First-principles data

crystal	symmetry	theory	net magnetization [μB per atom]
Ba$_{2}$OsH$_{6}$	#225	r²SCAN	0.00